Simulation summary

We ran PET-OMat-S (machine-learned potential) on magnesium indium chloride (MgIn2Cl4) (No. 12) and found that its formation energy is -1.42 eV per atom.